Simulation summary

Formula; Space group; System; observed; Theory; Remark; Surface energy [J/m²]
Sr2OS (11-20) surface; R-3m; 4.0 Å slab; -; DFT (PBE); -; 0.51
TiTaSiGe; Pmmn; (100) surface, 3.6 Å film; -; MACE-MPA-0 (machine-learned potential); -; 1.75
CaCuP (11-20) surface; P63/mmc; 8.1 Å slab; -; SCAN; doubtful: it includes the strain energy of another functional's geometry; 1.18
FeCoNi2; Pmmm; (110) surface, 8.0 Å film; -; PW91; doubtful: it includes the strain energy of another functional's geometry; 2.28
NbWSi4; C2/m; (100) surface, 4.0 Å film; -; DFT (PBE); -; 2.07
HfNb2Zr3C3N3 (10-10) surface; P31m; 14.3 Å slab; -; DFT (PBE); -; 2.81
PdNiSi2 (010) surface; Pmc21; 11.7 Å slab; -; DFT (PBE); doubtful: it includes the strain energy of another functional's geometry; 1.71
Pt2Si; I4/mmm; (100) surface, 9.8 Å film; -; DFT (PBE); doubtful: it includes the strain energy of another functional's geometry; 1.48
NiSi; Pmmn; (110) surface, 8.9 Å film; -; rSCAN; doubtful: it includes the strain energy of another functional's geometry; 1.03
CaCd2C3N6; C2/m; (010) surface, 16.0 Å film; -; SCAN; doubtful: it includes the strain energy of another functional's geometry; 0.56
ordered AlP0.6As0.4 (100) surface; Imm2; 5.9 Å slab; -; DFT (r2SCAN); doubtful: it includes the strain energy of another functional's geometry; 1.02
Cu; Fm-3m; (311) surface, 14.0 Å film; Cu (Fm-3m): mean surface energy 1.78 J/m²; DFT-LDA; doubtful: it includes the strain energy of another functional's geometry; 2.12
ferrite (Fe); -; (001)-oriented surface, 11.3 Å slab; Fe (δ, Im-3m): mean surface energy 1.91 J/m² (at melting point, in argon, zero creep); EAM (force field); -; 1.69
GaBAsSb (11-20) surface; R3m; 3.8 Å slab; -; PET-MAD-S 1.6 (machine-learned potential); -; 0.67
HfZr2N3 (110) surface; I4/mmm; 6.9 Å slab; -; DFT (PBE); -; 1.40
ordered Sn0.5Ge0.5Se0.5Te0.5 (010) surface; R3m; 6.3 Å slab; -; optB88-vdW; doubtful: it includes the strain energy of another functional's geometry; 0.51
K4ZnPAs (11-20) surface; R3m; 14.1 Å slab; -; MACE-MPA-0 (machine-learned potential); -; 0.28
AgCl (10-10) surface; P63mc; 14.5 Å slab; -; DFT (PBEsol); -; 0.01
Ag2Cd (100) surface; Immm; 9.1 Å slab; -; DFT (PBE); -; 0.77
FeCo (11-20) surface; P-6m2; 8.5 Å slab; -; SevenNet-l3i5 (machine-learned potential); -; 3.06
rutile RuO2 (001) surface; -; 6.2 Å slab; -; DFT (PBEsol); doubtful: it includes the strain energy of another functional's geometry; 1.88
ZrPdSn (110) surface; F-43m; 11.2 Å slab; -; vdW-DF-cx; doubtful: it includes the strain energy of another functional's geometry; 2.02
ordered Hf0.5Ti0.5O2 (100) surface; Pmn21; 7.8 Å slab; -; DFT (PBEsol); -; 0.53
ordered Cd0.5Hg0.5S0.5Te0.5 (11-20) surface; R3m; 6.6 Å slab; -; DFT (PBEsol); -; 0.23